Relaxed structures from a DFT study of CH3CHCH2 adsorbed on Al/Cu-terminated θ-CuAl2(101)

They can include metastable forms and reference structures, such as a clean host or a free molecule. Learned potentials proposed many of the starting structures, and made any amorphous part.

A slab (Al48C3Cu24H6), relaxed in rev-vdW-DF2 with the first 30 atoms held:
81
Lattice="12.0884 0 0 -3.0221 11.6434 0 0 0 22.5" pbc="T T F"
Al 3.979 2.763 6
Al 10.023 2.763 6
Al 0.957 6.644 6
Al 7.001 6.644 6
Al -2.065 10.525 6
Al 3.979 10.525 6
Cu 0 1.254 6.348
Cu 6.044 1.254 6.348
Cu 3.022 5.135 6.348
Cu 9.066 5.135 6.348
Cu 0 9.016 6.348
Cu 6.044 9.016 6.348
Al 0.957 3.626 6.696
Al 7.001 3.626 6.696
Al 3.979 7.507 6.696
Al 10.023 7.507 6.696
Al 0.957 11.388 6.696
Al 7.001 11.388 6.696
Al 2.065 1.235 7.896
Al 8.11 1.235 7.896
Al -0.957 5.116 7.896
Al 5.088 5.116 7.896
Al 2.065 8.997 7.896
Al 8.11 8.997 7.896
Cu 3.022 3.607 8.244
Cu 9.066 3.607 8.244
Cu 0 7.488 8.244
Cu 6.044 7.488 8.244
Cu 3.022 11.369 8.244
Cu 9.066 11.369 8.244
Al 5.087 2.094 8.593
Al 11.107 2.083 8.582
Al 2.052 5.965 8.626
Al 8.079 5.955 8.603
Al -0.982 9.834 8.584
Al 5.07 9.854 8.577
Al 10.033 7.443 9.742
Al 3.996 7.483 9.73
Al 0.94 11.344 9.73
Al 7.024 11.314 9.742
Al 0.958 3.557 9.757
Al 7.043 3.561 9.779
Cu 9.065 2.025 10.137
Cu 3.013 2.059 10.15
Cu 2.975 9.823 10.113
Cu 9.04 9.787 10.134
Cu -0.037 5.914 10.154
Cu 6.032 5.902 10.194
Al 7.04 0.452 10.447
Al 0.951 0.495 10.492
Al 7.023 8.167 10.544
Al 0.906 8.29 10.476
Al 4.009 4.384 10.556
Al 9.893 4.415 10.592
Al 5.055 1.899 11.616
Al 11.081 2.003 11.616
Al 5.02 9.729 11.61
Al 2.015 5.929 11.686
Al -1.026 9.774 11.662
Cu 9.131 0.347 12.003
Cu 3.004 0.432 12.022
Cu 6.124 4.151 12.032
Cu 0.007 4.313 12.023
Al 7.973 5.894 11.981
Cu 9.106 8.185 12.026
Cu 2.935 8.251 11.97
Al 1.632 2.511 12.337
Al -1.359 6.411 12.335
Al 4.736 6.662 12.268
Al 7.716 10.222 12.338
Al 1.647 10.335 12.322
Al 7.691 2.283 12.352
C 6.9 5.521 13.762
H 6.475 4.526 14.038
C 5.819 6.577 13.973
H 6.285 7.583 13.991
H 7.761 5.602 14.461
H 4.495 5.394 15.25
C 4.994 6.377 15.246
H 4.214 7.147 15.351
H 5.638 6.421 16.142

A slab (Al48C3Cu24H6), relaxed in rev-vdW-DF2 with the first 30 atoms held:
81
Lattice="12.0884 0 0 -3.0221 11.6434 0 0 0 22.5" pbc="T T F"
Al 3.979 2.763 6
Al 10.023 2.763 6
Al 0.957 6.644 6
Al 7.001 6.644 6
Al -2.065 10.525 6
Al 3.979 10.525 6
Cu 0 1.254 6.348
Cu 6.044 1.254 6.348
Cu 3.022 5.135 6.348
Cu 9.066 5.135 6.348
Cu 0 9.016 6.348
Cu 6.044 9.016 6.348
Al 0.957 3.626 6.696
Al 7.001 3.626 6.696
Al 3.979 7.507 6.696
Al 10.023 7.507 6.696
Al 0.957 11.388 6.696
Al 7.001 11.388 6.696
Al 2.065 1.235 7.896
Al 8.11 1.235 7.896
Al -0.957 5.116 7.896
Al 5.088 5.116 7.896
Al 2.065 8.997 7.896
Al 8.11 8.997 7.896
Cu 3.022 3.607 8.244
Cu 9.066 3.607 8.244
Cu 0 7.488 8.244
Cu 6.044 7.488 8.244
Cu 3.022 11.369 8.244
Cu 9.066 11.369 8.244
Al 5.063 2.073 8.583
Al 11.127 2.085 8.589
Al 2.038 5.96 8.589
Al 8.082 5.958 8.579
Al -0.994 9.839 8.596
Al 5.079 9.85 8.632
Al 0.972 3.569 9.75
Al 6.991 3.569 9.736
Al 10.042 7.441 9.713
Al 0.958 11.322 9.742
Al 3.971 7.443 9.757
Al 7.038 11.354 9.758
Cu 2.999 2.04 10.131
Cu 9.046 2.052 10.122
Cu -0.014 5.93 10.145
Cu 6.006 5.919 10.139
Cu 2.975 9.794 10.147
Cu 9.072 9.794 10.224
Al 0.996 0.416 10.549
Al 6.991 0.513 10.48
Al 10.069 4.349 10.473
Al 3.958 4.376 10.501
Al 6.956 8.27 10.492
Al 0.794 8.325 10.613
Al 5.054 2.015 11.635
Al 11.084 1.965 11.645
Al 8.04 5.739 11.615
Al 2.005 5.888 11.629
Al 5.003 9.804 11.699
Cu 9.009 7.992 11.909
Cu 3.103 0.467 12.012
Cu 9.035 0.465 11.993
Cu 0.03 4.275 12.021
Cu 6.02 4.301 12.029
Cu 3.016 8.192 12.024
Al -1.126 9.797 12.108
Al 1.672 2.508 12.327
Al 7.722 2.569 12.329
Al -1.36 6.323 12.346
Al 4.653 6.394 12.34
Al 1.68 10.312 12.332
Al 7.703 10.377 12.326
C 8.638 9.765 14.014
C -1.938 10.014 13.992
H -1.757 11.097 14.137
H 8.434 8.686 14.182
H -1.3 8.15 14.94
H 8.131 10.286 14.851
C -1.19 9.24 15.078
H -0.11 9.465 15.076
H -1.58 9.483 16.083

A slab (Al48C3Cu24H6), relaxed in rev-vdW-DF2 with the first 30 atoms held:
81
Lattice="12.0884 0 0 -3.0221 11.6434 0 0 0 22.5" pbc="T T F"
Al 3.979 2.763 6
Al 10.023 2.763 6
Al 0.957 6.644 6
Al 7.001 6.644 6
Al -2.065 10.525 6
Al 3.979 10.525 6
Cu 0 1.254 6.348
Cu 6.044 1.254 6.348
Cu 3.022 5.135 6.348
Cu 9.066 5.135 6.348
Cu 0 9.016 6.348
Cu 6.044 9.016 6.348
Al 0.957 3.626 6.696
Al 7.001 3.626 6.696
Al 3.979 7.507 6.696
Al 10.023 7.507 6.696
Al 0.957 11.388 6.696
Al 7.001 11.388 6.696
Al 2.065 1.235 7.896
Al 8.11 1.235 7.896
Al -0.957 5.116 7.896
Al 5.088 5.116 7.896
Al 2.065 8.997 7.896
Al 8.11 8.997 7.896
Cu 3.022 3.607 8.244
Cu 9.066 3.607 8.244
Cu 0 7.488 8.244
Cu 6.044 7.488 8.244
Cu 3.022 11.369 8.244
Cu 9.066 11.369 8.244
Al 5.044 2.072 8.583
Al 11.127 2.084 8.612
Al 2.059 5.97 8.592
Al 8.088 5.957 8.591
Al -0.969 9.846 8.575
Al 5.076 9.842 8.581
Al 0.971 3.603 9.729
Al 7.004 3.554 9.749
Al 4.006 7.439 9.772
Al 10.03 7.452 9.751
Al 0.973 11.326 9.757
Al 7.011 11.321 9.761
Cu 9.056 2.036 10.14
Cu -0.025 5.931 10.122
Cu 6.026 5.911 10.143
Cu 3.025 9.785 10.13
Cu 9.048 9.804 10.144
Cu 2.986 2.025 10.202
Al 0.993 0.471 10.527
Al 7.04 0.461 10.499
Al 3.969 4.358 10.517
Al 10.002 4.395 10.483
Al 1.016 8.204 10.477
Al 7.002 8.246 10.504
Al 5.098 1.994 11.551
Al -0.972 9.696 11.555
Al 11.067 2.008 11.662
Al 1.989 5.847 11.679
Al 8.05 5.879 11.664
Al 5.04 9.745 11.651
Cu 9.091 0.417 12.036
Cu -0.05 4.34 11.987
Cu 6.076 4.292 12.03
Cu 3.069 8.139 12.04
Cu 9.083 8.185 12.028
Cu 3.131 0.373 12.123
Al 7.728 2.511 12.34
Al 1.623 2.612 12.27
Al -1.366 6.409 12.347
Al 1.701 10.177 12.299
Al 7.683 10.25 12.338
Al 4.678 6.344 12.356
C 2.31 2.054 14.126
C 2.88 0.685 14.185
H 3.05 2.845 14.337
H -2.014 11.221 14.3
H 3.911 0.65 14.558
H 1.417 2.183 14.762
H -0.583 10.266 14.755
C -1.03 11.271 14.796
H -1.221 11.512 15.86

A slab (Al48C3Cu24H6), relaxed in rev-vdW-DF2 with the first 30 atoms held:
81
Lattice="12.0884 0 0 -3.0221 11.6434 0 0 0 22.5" pbc="T T F"
Al 3.979 2.763 6
Al 10.023 2.763 6
Al 0.957 6.644 6
Al 7.001 6.644 6
Al -2.065 10.525 6
Al 3.979 10.525 6
Cu 0 1.254 6.348
Cu 6.044 1.254 6.348
Cu 3.022 5.135 6.348
Cu 9.066 5.135 6.348
Cu 0 9.016 6.348
Cu 6.044 9.016 6.348
Al 0.957 3.626 6.696
Al 7.001 3.626 6.696
Al 3.979 7.507 6.696
Al 10.023 7.507 6.696
Al 0.957 11.388 6.696
Al 7.001 11.388 6.696
Al 2.065 1.235 7.896
Al 8.11 1.235 7.896
Al -0.957 5.116 7.896
Al 5.088 5.116 7.896
Al 2.065 8.997 7.896
Al 8.11 8.997 7.896
Cu 3.022 3.607 8.244
Cu 9.066 3.607 8.244
Cu 0 7.488 8.244
Cu 6.044 7.488 8.244
Cu 3.022 11.369 8.244
Cu 9.066 11.369 8.244
Al 5.065 2.075 8.581
Al 11.114 2.086 8.584
Al 2.045 5.967 8.581
Al 8.106 5.976 8.591
Al -0.992 9.838 8.607
Al 5.073 9.841 8.628
Al 0.979 3.554 9.74
Al 6.984 3.583 9.728
Al 0.964 11.329 9.736
Al 7.005 11.35 9.74
Al 3.979 7.44 9.758
Al 10.063 7.449 9.767
Cu 3.003 2.032 10.133
Cu 9.022 2.063 10.109
Cu 0.001 5.912 10.138
Cu 6.03 5.939 10.143
Cu 2.988 9.8 10.15
Cu 9.058 9.799 10.23
Al 10.06 4.345 10.447
Al 0.994 0.427 10.531
Al 6.966 0.528 10.483
Al 3.971 4.383 10.496
Al 0.825 8.31 10.595
Al 7.013 8.288 10.563
Al 11.059 2.004 11.621
Al 8.066 5.771 11.618
Al 2.021 5.895 11.618
Al 5.029 2.013 11.662
Al 5.075 9.83 11.687
Cu 3.071 0.439 12.025
Cu 8.996 0.499 11.981
Cu 0.068 4.243 12.004
Cu 6.023 4.316 12.022
Cu 9.117 8.018 11.997
Cu 3.037 8.208 12.023
Al -1.085 9.792 12.028
Al 1.699 2.492 12.342
Al 7.702 2.585 12.322
Al 4.669 6.409 12.337
Al 1.692 10.328 12.321
Al 7.977 10.84 12.314
Al -1.376 6.186 12.351
C -2.089 9.44 13.835
H 9.396 8.489 13.878
C 8.991 10.572 14.017
H -2.593 11.532 14.235
H -0.38 8.441 14.796
H 8.289 10.379 14.851
C -1.058 9.295 14.961
H -0.437 10.203 15.035
H -1.556 9.149 15.936

A slab (Al48C3Cu24H6), relaxed in rev-vdW-DF2 with the first 30 atoms held:
81
Lattice="12.0884 0 0 -3.0221 11.6434 0 0 0 22.5" pbc="T T F"
Al 3.979 2.763 6
Al 10.023 2.763 6
Al 0.957 6.644 6
Al 7.001 6.644 6
Al -2.065 10.525 6
Al 3.979 10.525 6
Cu 0 1.254 6.348
Cu 6.044 1.254 6.348
Cu 3.022 5.135 6.348
Cu 9.066 5.135 6.348
Cu 0 9.016 6.348
Cu 6.044 9.016 6.348
Al 0.957 3.626 6.696
Al 7.001 3.626 6.696
Al 3.979 7.507 6.696
Al 10.023 7.507 6.696
Al 0.957 11.388 6.696
Al 7.001 11.388 6.696
Al 2.065 1.235 7.896
Al 8.11 1.235 7.896
Al -0.957 5.116 7.896
Al 5.088 5.116 7.896
Al 2.065 8.997 7.896
Al 8.11 8.997 7.896
Cu 3.022 3.607 8.244
Cu 9.066 3.607 8.244
Cu 0 7.488 8.244
Cu 6.044 7.488 8.244
Cu 3.022 11.369 8.244
Cu 9.066 11.369 8.244
Al 5.061 2.08 8.589
Al 11.103 2.076 8.579
Al 2.029 5.958 8.593
Al 8.097 5.967 8.629
Al -0.962 9.849 8.589
Al 5.062 9.835 8.584
Al 0.977 3.557 9.708
Al 3.98 7.44 9.741
Al 10.054 7.472 9.75
Al 0.971 11.333 9.748
Al 6.99 11.333 9.736
Al 6.993 3.563 9.758
Cu 3.009 2.05 10.146
Cu 9.029 2.04 10.139
Cu 5.995 5.914 10.149
Cu 2.998 9.803 10.13
Cu 9.045 9.817 10.121
Cu 0.01 5.912 10.227
Al 1.001 0.47 10.474
Al 6.98 0.498 10.501
Al 9.981 4.392 10.498
Al 0.996 8.18 10.549
Al 6.988 8.278 10.479
Al 3.806 4.449 10.619
Al 11.061 1.858 11.617
Al 5.028 2.01 11.628
Al -1.006 9.728 11.646
Al 5.054 9.781 11.636
Al 8.033 5.928 11.696
Cu -0.047 4.106 11.903
Cu 3.052 0.394 12.02
Cu 9.04 0.423 12.029
Cu 6.038 4.314 12.024
Cu 3.104 8.233 12.011
Cu 9.03 8.232 11.989
Al 1.893 5.93 12.129
Al 7.675 2.516 12.342
Al 4.699 6.433 12.335
Al -1.331 6.536 12.317
Al 1.675 10.276 12.325
Al 7.724 10.338 12.33
Al 1.665 2.44 12.352
C 1.064 6.153 13.983
H -0.655 4.858 14.127
C -0.45 5.949 14.06
H 1.321 7.193 14.26
H 1.599 5.492 14.692
H -0.983 7.723 15.221
H 9.889 6.431 15.307
C -1.117 6.63 15.263
H -0.666 6.275 16.206
